| Crystal | Symmetry | System | Method | Remark | DOS within ~0.4 eV of EF [states/eV per atom] |
|---|---|---|---|---|---|
| MgLa12In3 | P4/mmm | Hf substituting for La (site 2 of 5), 4.17% Hf | HSE06 | doubtful: the cells may differ in a second way, such as a distortion that only some of them made, so their differences needn't come from the stated change | 0.967 |